First-principles data

| crystal | case | method | remark | s contribution to the local spin moment in the PAW sphere [electrons] | np↑ − np↓ within the atomic PAW sphere [electrons] | local d spin magnetization in the PAW sphere [electrons] |
|---|---|---|---|---|---|---|
| amorphous-phase InGaZnO4 | In atom (neighbours O at 2.09, 2.11, 2.17, 2.19 and 2.24 Å; nearest metal Ga at 2.93 Å; 2.75 Å from the defect) at interstitial H (charge 0; as H on metal; nearest metals Zn at 1.7 Å, Ga at 2.4 Å, In at 2.7 Å, Zn at 2.8 Å and Ga at 2.9 Å) | LAK on r2SCAN geometries | a learned potential made the glass; the structure isn't a minimum in HSE06; this form is never the stable one in HSE06 | -0.002 | -0.003 | -0.001 |